- F2TeTh (#59): DFT (PBEsol) onset of strong absorption (10 per μm) 1.665 eV, reflectance at 589 nm 30.05 %, refractive index at 589 nm 3.206, extinction coefficient at 589 nm 0.800, refractive index at 193 nm 1.447, extinction coefficient at 193 nm 1.856
- C8H12S4 (#2): HSE06+D3 (remark: doubtful) hole mass (harmonic mean over directions) 2.226 m_e
- rutile ruthenium dioxide, sheared by +6.75% between the [100] and [001] axes: GFN1-xTB (tight binding) energy relative to the unstrained cell 11.00 meV/atom, shear stress 4.885 GPa
- Cs3Tl2GaO6 (cesium thallium gallium oxide) (#12), (010)-plane biaxial strain: +1.5%: DFT (r2SCAN) energy relative to the unstrained cell 2.738 meV/atom, mean in-plane stress, positive in tension 1.821 GPa
- SrAuBi (P63/mmc): DFT (LDA) formation energy -0.76 eV/atom
- Ge6O (P-31m): PET-OMat-S (machine-learned potential) volume 17.9 Å³/atom
- Li4UO5 (lithium uranium oxide) (#87), (001)-plane biaxial strain: +2.25%: DD-r2SCANH calculated band gap 5.02 eV
- Cr3In4Mn4Mo4W (#215): DFT (PBEsol) density of states within about 0.4 eV of the Fermi level 0.920 states/eV per atom, spin polarisation near the Fermi level -40.34 %, largest spin moment on one atom 1.461 μB
- Ti6AlGa2N3 (titanium aluminum gallium nitride) (#15): DFT (PBEsol) longitudinal speed of sound in a polycrystal 7.536 km/s, transverse speed of sound in a polycrystal 4.419 km/s, elastic Debye temperature 623.8 K
- Ba2In3GaO8 (barium indium gallium oxide) (#143): MACE-MPA-0+D3(BJ) (machine-learned potential) (remark: without LO-TO splitting) highest zone-center phonon 808 cm-1
- ClPTa (#8): r2SCAN+D3(BJ) volume 18.9 Å³/atom
- C4H9NO4Se (#7), P = 1 GPa: HSE06+D3 volume 9.3 Å³/atom
- manganese disulfide (MnS2) (#166), fixed TiS2 cell: PBEsol+DMFT largest lasting moment of a d shell in the paramagnet 3.200 μB, largest instantaneous moment of a d shell 3.428 μB
- Nb3Si2 (niobium silicide) (#127), (100)-plane biaxial strain: +1.6%: DFT (PBEsol) volume 15.9 Å³/atom
- delafossite copper gallium oxide, uniaxially strained by +0.75% along [11-20]: AM05 (remark: doubtful) hole mass (harmonic mean over directions) 1.076 m_e
- Cu3P (Pm-3m): hybrid DFT (HSE06) (remark: doubtful: the cell is unstable against strain in DFT) elastic constant C11 159.9 GPa, elastic constant C12 9.69 GPa, elastic constant C44 -1.03 GPa